Q: What does RPBE//rev-vdW-DF2 give for the dissociation of Cu(acac)2* into Cu(acac)* and acac* on the Cu(111) surface (acac: acetylacetonate) (remark: the top lies below the separated reactants or products)?
A: The energy of the transition state relative to the gas-phase reactant is 0.75 eV.

Task: estimate the ωB97M(2) with measured sublimation enthalpies result for the reaction Ru(EtCp)(dmpd)(g) + 28 N2O(g) → Ru(s) + 14 CO2(g) + 10 H2(g) + 28 N2(g) (dmpd: 2,4-dimethylpentadienyl) (remark: the same calculation in ωB97M-V missed its lab check).
Answer: reaction enthalpy at 298 K -81.73 eV

Task: estimate the ωB97M-V/SMD//B3LYP-D4 result for the aqueous cleavage of the Si-O bond of Si(C2H5)(OH)2-OSiH3 (a cluster model of a low-k film or a silane's monolayer) by H3PO4 (3 further explicit waters, etchant at 1 mol/L, associative path) (remark: this method missed its lab check).
Answer: gas-phase electronic part of the Gibbs energy barrier at 25 °C -15.7 kJ/mol, continuum solvation part of the Gibbs energy barrier at 25 °C 35.3 kJ/mol, zero-point part of the Gibbs energy barrier at 25 °C 4.6 kJ/mol, thermal enthalpy part of the Gibbs energy barrier at 25 °C -2.1 kJ/mol and entropic (-TΔS) part of the Gibbs energy barrier at 25 °C 60.9 kJ/mol

Task: estimate the ωB97M-V//r²SCAN+rVV10 result for the reaction O-H* + Hf(MeCp)2Me(OMe) → O-Hf(MeCp)2Me* + MeOH (Hf(MeCp)2Me(OMe) = methoxo(methyl)bis(methylcyclopentadienyl)hafnium) at a full inhibitor layer of acetic acid (bound by AcOH + OH* → C2H3O2* + H2O; 3.4 per nm²) on amorphous SiO2 with 4.1 OH per 100 Å² of surface (1.45 nm² of surface per supercell) (remark: not checked against measurements; a spectator ligand has slipped on or left its metal; from a constrained structure, not a true saddle; one patch of a glass that a learned potential made; the slab has a lower form).
Answer: transition-state energy (relative to the separated reactants) 1.09 eV, activation barrier (from the adsorbed state) 2.07 eV and shift of the transition-state energy by the inhibitor (inhibited less uninhibited surface, each at its best site) 2.01 eV

Task: estimate the a collision-limit estimate on PBE0-D3(BJ) result for the gas-phase reaction Ag(NEtMe) → Ag + NEtMe (remark: not checked against measurements).
Answer: log10 of an upper bound on the high-pressure rate constant in s⁻¹ (200 °C) 4.7, log10 of an upper bound on the high-pressure rate constant in s⁻¹ (300 °C) 6.7 and log10 of an upper bound on the high-pressure rate constant in s⁻¹ (400 °C) 8.1

Q: What does r²SCAN on r²SCAN+rVV10 geometries give for a surface W atom (bonded to H and 10 W, and to C of the adsorbate; level with the adsorbate-free surface's top heavy atom; one of 3 alike) beside reacted AlEt3 (split into C2H5Al (on W) and 2 × C2H5 (on W)) on clean W(110) surface (θ = 0.88 nm⁻²) (remark: other products may be lower)?
A: The Bader charge of W (ground state) is 0.11 e, the Bader charge of W (with the core hole, counting its charge) is -0.47 e and the range of the initial-state W 4f7/2 shifts over the like atoms (highest less lowest) is 0.15 eV.

Q: What does HSE06 give for cation-codoped polar orthorhombic Hf0.5Zr0.5O2 containing Sc (12.5% of cation sites) and Nb (12.5% of cation sites) (0 GPa, Hf12Zr12Sc4Nb4O64 quasirandom supercell, single configuration, single domain, 1-axis on the long axis, 3-axis on the polarization vector as defined from cubic fluorite) (remark: not checked against measurements)?
A: The piezoelectric constant d33 is -1.7 pm/V, the piezoelectric constant d31 is -8.0 pm/V, the piezoelectric constant d32 is -2.2 pm/V, the piezoelectric constant d15 is -6.4 pm/V, the piezoelectric constant d24 is 6.7 pm/V and the piezoelectric constant d33,f of a clamped film (along c) is -3.97 pm/V.

Task: estimate the r²SCAN-D4/SMD//B3LYP-D4 result for the aqueous reaction Si(CH3)3(OCH2CH3) + H2O → CH3CH2OH + Si(OH)(CH3)3 (undissociated molecules at 1 mol/L in pure water, no explicit solvent) (remark: checked against only a few measurements).
Answer: Gibbs energy of reaction at 25 °C -9.8 kJ/mol